Calculations on orthorhombic AsNbPTa (Imm2) (+3% uniaxial strain along [100], other dimensions held) with PBEsol yield a mean nearest-neighbour (NN) spacing of 2.568 Å, a smallest first-neighbour distance of phosphorus of 2.540 Å and a longest P–X distance (X = first-shell neighbor) of 2.579 Å.
Calculations on a sheet of HfSn3S8 with LDA yield a CBM effective mass of 0.33 mₑ.
With WC, we obtain for trigonal indium gallium antimonide (In2GaSb3) (P3m1) an atomic volume of 32.4 Å³ per atom.
With WC, we obtain for orthorhombic calcium barium zirconium oxide (CaBaZr2O6) (Amm2) (remark: doubtful: it includes the strain energy of another functional's geometry) a structural energy difference relative to the P4/mmm form of -34.79 meV/atom.
With PBE, we obtain for rhombohedral AsGa5P4 (R3m) (remark: doubtful: it includes the strain energy of another functional's geometry) a formation enthalpy of -0.42 eV atom⁻¹.
With PBE+D3(BJ), we obtain for tetragonal HfSiTe (P4/nmm) a minimum optical phonon frequency ω_min at the Γ point (imaginary modes negative) of 70.60 cm^-1.
Calculations on monoclinic C5Ge3 (Cm) with optB88-vdW (remark: doubtful) yield a direction-averaged hole mass mh (harmonic mean) of 0.373 mₑ.
Calculations on Ga4Te3Se (P3m1) (+2% uniaxial strain along [0001]) with r2SCAN+D3(BJ) (remark: doubtful) yield a CBM effective mass of 0.17 mₑ.
With GLLB-SC, we obtain for zinc-blende AlP (F-43m) a calculated Eg^dir of 4.605 eV. Experiment gives it a smallest direct gap of 3.62 eV (zincblende, 298 K).
With PBEsol, we obtain for rhombohedral Ag-Cu-Sn compound Ag3Cu3Sn2 (R3m) an atomic volume of 16.3 Å³ per atom.
Calculations on tetragonal strontium titanium ruthenium oxide (Sr2TiRuO6) (P4/mmm) with PET-OMat-S (machine-learned potential) yield an atomic volume of 12.3 Å³ per atom.
With PBEsol, we obtain for rhombohedral SSe5Zn6 (R3) a bulk modulus of 67 GPa.
With PBE, we obtain for Fe6GeSi (P4/mmm) a formation enthalpy of -0.17 eV atom⁻¹.
With AM05, we obtain for B2 TiCu (Pm-3m) a magnetization M of 0.12 μB per atom.
Calculations on tetragonal potassium sodium tantalum oxide (KNaTa2O6) (P4/mmm) with r2SCAN (remark: doubtful) yield a direction-averaged hole mass mh (harmonic mean) of 1.529 mₑ.
With GW (G0W0@LDA), we obtain for tetragonal Al2AsSb (P-4m2) a calculated Eg^dir of 1.124 eV.